Simulation summary

With r²SCAN+D3(BJ)-ATM, we obtain for Zr_i (q = 0) in Mo2Zr2C3 (R3m, #160) (28-atom simulation cell) a density of states within about 0.4 eV of the Fermi level of 0.388 states/eV per atom.

Calculations on Pd6Ge2As (P-62m, #189) with HSE06 yield a theoretical band gap of 0.00 eV.

Calculations on N_i (q = 0) in vanadium monoboride (Pnma, #62) (32-atom simulation cell) with r²SCAN yield a density of states within about 0.4 eV of the Fermi level of 0.331 states/eV per atom.

Calculations on V_Al (q = 0) (site 2 of 4) in ordered Sc0.375In0.125Al0.5N (Cm, #8) (32-atom simulation cell) with r²SCAN (remark: doubtful: the moment doesn't fit the electron count, so bands are partly filled on this k-mesh) yield a net spin moment of the cell of 2.75 μB and a largest spin moment on one atom of 0.465 μB.

Calculations on the Ti3VC3N (11-20) surface (R3m, #160) (slab thickness = 6.0 Å) with PBEsol yield a work function of 3.91 eV.

Calculations on the (001) surface of Cu4ZrS4 (I-42m) (5.3 Å film) with PBEsol yield an ionization energy of 5.22 eV.

Calculations on Si_In in In2Ba3P4 (C2/c, #15) (site fraction 1/8) with SevenNet-0+D3(BJ) (machine-learned potential) yield a substitution energy of -0.18 eV.

Calculations on Sn substituting for Al (site 2 of 8) in Zr3NbAl12 (P4mm) (1 in 24) with rev-vdW-DF2 yield a density of states within about 0.4 eV of the Fermi level of 0.326 states/eV per atom.

Calculations on Mo_Se (q = 0) (site 7 of 8) in ordered TaW0.5Mo0.5Se4 (P1, #1) (24 atoms per supercell, pure elements as reference) with TM (remark: doubtful: it includes the strain energy of another functional's geometry) yield a formation energy of 4.14 eV.

With HSE06, we obtain for a neutral Sc-on-Ru antisite in Sc3Ru3Ge2Si (P-62m) (27-atom cell) a density of states within about 0.4 eV of the Fermi level of 0.269 states/eV per atom.

With HSE06, we obtain for ordered PbSe0.75Te0.25 (P2_1/m, #11) a theoretical smallest direct gap of 0.885 eV.

With r²SCAN, we obtain for the NiRu2Y3 (1 0 1) surface (P4/mmm, #123) (slab thickness = 9.6 Å) a surface energy of 1.85 J/m2.

With r²SCAN+SOC, we obtain for the Pt6Y2Si (0 0 1) surface (C2/m, #12) (slab thickness = 11.7 Å) a work function of 4.71 eV.

Calculations on the Zn2Ni3Mn (10-10) surface (P-3m1, #164) (slab thickness = 7.0 Å) with HSE06 yield a theoretical band gap of 0.00 eV.

Calculations on V_Si (q = 0) (10-fold site) in TaTi2Si6 (C222, #21) (36 atoms per supercell, pure elements as reference) with HSE06 (remark: doubtful: it includes the strain energy of another functional's geometry) yield a formation energy of 3.06 eV.

With r²SCAN+D3(BJ), we obtain for ordered HfS0.2Se1.8 (Cm, #8) a volume of 24.8 Å³/atom.

Calculations on the CoRuZrSc (1 1 0) surface (F-43m, #216) (slab thickness = 4.5 Å) with PBEsol yield a work function of 3.89 eV.

With r²SCAN, we obtain for AlMn2 (I4/mmm, #139) a lattice constant a of 2.773 Å, a lattice constant c of 8.807 Å, a density of 6.711 g/cm³, a mean distance to the nearest neighbour of 2.397 Å and a shortest distance between two atoms of 2.341 Å.

Calculations on V_Fe (q = 0) (site 5 of 6) in Ga9Fe13 (C2/m, #12) (44-atom simulation cell) with r²SCAN yield a mean outward shift of the defect site's first shell of neighbours of -0.064 Å and a largest shift of a host atom of 0.339 Å.

Calculations on a neutral B interstitial in TiMo2Al2 (P4/mbm) (30-atom cell) with HSE06 yield a density of states within about 0.4 eV of the Fermi level of 0.285 states/eV per atom.

Calculations on V_Ca (q = 0) (9-fold site) in Bi3Ca5O12 (P-62m, #189) (40 atoms per supercell, pure elements as reference) with WC (remark: doubtful: it includes the strain energy of another functional's geometry) yield a formation energy of 7.32 eV.

With HSE06, we obtain for Zn substituting for Si in Co3Si (I4/mcm) (1 in 8) (remark: doubtful: it includes the strain energy of another functional's geometry) a substitution energy of 0.62 eV.

With PBEsol, we obtain for the Bi2AsS2 (0 1 0) surface (C2/m, #12) (slab thickness = 4.0 Å) a surface energy of 0.43 J/m2.

With PBEsol, we obtain for the AlPd2LaMg (1 0 0) surface (P4/nmm, #129) (slab thickness = 12.8 Å) a work function of 3.50 eV.